the gas-phase ligand exchange Mo(CH2CHCH2)Cp(CO)2 + SiH(CH3)3 → MoHCp(CO)2 + Si(CH2CHCH2)(CH3)3 | ωB97X-D3(BJ) | d(Mo-C) for the reacting bond of reactant 1 2.20 Å | Mayer bond order of the first reactant's reacting molybdenum–carbon bond 1.98 | Hirshfeld stockholder charge of the first reactant's molybdenum atom 0.38 e | reacting Si-H bond distance in reactant 2 1.49 Å | Mayer bond order of the second reactant's reacting silicon–hydrogen bond 0.94 | q(Si) (Hirshfeld, second reactant) 0.36 e
transition state of the gas-phase silylation MoHCp(CO)3 + SiH4 → MoH(SiH3)(CO)3 + CpH, singlet PES | ωB97X-D3(BJ) | breaking molybdenum–carbon bond distance 2.24 Å | Mayer bond order (MBO) of the Mo–C bond being broken 1.62 | breaking hydrogen–silicon bond distance 2.01 Å | Mayer bond order (MBO) of the H–Si bond being broken 0.21 | forming Mo–Si bond length 2.53 Å | Mayer's bond order for the nascent molybdenum-silicon bond 0.72